First-principles data

Compound, Symmetry, Theory, Result
Cu3In2KP2, R-3m, DFT (PBEsol), formation enthalpy -0.05 eV/atom
ZnNiRuTi, Pmmm, HISS, electronic DOS in a window of about ±0.2 eV centered on the Fermi energy 0.178 states/eV per atom; average Fermi velocity 4.144 10⁵ m/s